DFT results

Within r2SCAN+rVV10, rhombohedral AgBiHgBr6 (R3) is found to have a net magnetic moment of 0.00 μB/atom. tetragonal Nb2RuH (I4/mcm) was studied in DFT (r2SCAN), where its net magnetic moment equals 0.00 μB/atom. Sr2BiInO6 (R-3) was studied in rev-vdW-DF2, where its net magnetic moment equals 0.00 μB/atom. Within DFT (r2SCAN), tetragonal tetratantalum hafnium pentacarbide (I4/mmm) is found to have a net magnetic moment of 0.00 μB/atom. rhombohedral AuAlSe2 (R-3m) was studied in r2SCAN+rVV10, where its net magnetic moment equals 0.00 μB/atom. stibioclaudetite (SbAsO3) (P2_1/c) was studied in r2SCAN+rVV10, where its net magnetic moment equals 0.00 μB/atom. Within r2SCAN+rVV10, tetragonal potassium fluoborate (I-42m) is found to have a net magnetic moment of 0.00 μB/atom. Within hybrid DFT (HSE06), cubic potassium tantalum oxide is found to have a net magnetic moment of 0.00 μB/atom. Within DFT (r2SCAN), LaGe3 (R-3m) is found to have a net magnetic moment of 0.00 μB/atom. Within DFT (r2SCAN), hexagonal NaRh3Ga2 (P6/mmm) is found to have a net magnetic moment of 0.00 μB/atom. rhombohedral manganese tribromide (R3) was studied in r2SCAN+rVV10, where its net magnetic moment equals 1.00 μB/atom. Within DFT (r2SCAN), trigonal SbSeS (P3m1) is found to have a net magnetic moment of 0.00 μB/atom. monoclinic Ba2LaNbO6 (C2/m) was studied in hybrid DFT (HSE06), where its net magnetic moment equals 0.00 μB/atom. cubic LiMg3Pd4Sb4 (P-43m) was studied in DFT (r2SCAN), where its net magnetic moment equals 0.00 μB/atom. Within DFT (r2SCAN), cubic Li5Pt6P6 (Im-3m) is found to have a net magnetic moment of 0.00 μB/atom. Within r2SCAN+rVV10, cubic Cs4Te (Pm-3m) is found to have a net magnetic moment of 0.00 μB/atom. Within DFT (r2SCAN), orthorhombic LiNiB (Cmcm) is found to have a net magnetic moment of 0.00 μB/atom. Li4CuBeSi2 (P-6m2) was studied in DFT (r2SCAN), where its net magnetic moment equals 0.00 μB/atom. cubic ZrReRuAl (F-43m) was studied in r2SCAN+rVV10 (remark: the magnetic order is undecided), where its net magnetic moment equals 0.00 μB/atom. Within r2SCAN+rVV10, monoclinic polonium dibromide (P2_1/c) is found to have a net magnetic moment of 0.00 μB/atom. inverse Heusler Fe2CoAl was studied in DFT (r2SCAN), where its net magnetic moment equals 1.54 μB/atom. Within DFT (r2SCAN), Na13Ac3C2P2 (P4/mmm) is found to have a net magnetic moment of 0.00 μB/atom. Ti2O4·3H2O (C2) was studied in r2SCAN+rVV10, where its net magnetic moment equals 0.00 μB/atom. trigonal K2LuScS4 (P-3m1) was studied in hybrid DFT (HSE06), where its net magnetic moment equals 0.00 μB/atom.